Calculated properties

compound & case & theory & remark & stable charge across the gap of Si0.75Ge0.25 [e] \\
\hline
O vacancy with added NH near the interface of SiO2 on Si0.75Ge0.25(001) strained to Si & 0.3 Å into the Si0.75Ge0.25 from interface 1 & HISS & one site in one model; shallow levels aren't counted & 0.00 \\